CH3C(CH2)C(CH2)(CH3)O(ads) → CH3C(CH2)(O)C(CH2)CH2(ads) + H(ads) on the Ru(10-11) surface / rev-vdW-DF2 / length of the breaking C-H bond in the transition state: 1.45 Å / magnitude of the TS imaginary frequency with the slab atoms held fixed: 713 cm⁻¹ / net atomic Bader charges summed over the adsorbate in the transition state: -0.97 e / ZPE correction to Ea,fwd: -0.14 eV
CCHCHC(O)CHC* + O* → CCHC(O)CHCC* + OH* on Mo(110) / rev-vdW-DF2 / length of the breaking C-H bond in the transition state: 1.61 Å / length of the forming H-O bond in the transition state: 1.19 Å / magnitude of the TS imaginary frequency with the slab atoms held fixed: 1411 cm⁻¹ / net atomic Bader charges summed over the adsorbate in the transition state: -3.53 e / ZPE correction to Ea,fwd: -0.16 eV